At the r²SCAN level, Ir7Ni3 (space group C2/m, monoclinic) shows a first-neighbor distance r(Ir–Ir) of 2.63 Å and a nearest-neighbour Ni–Ir distance of 2.63 Å. According to r2SCAN+rVV10, α-platinum dibismuthide has a nearest-neighbour Pt–Bi distance of 2.75 Å.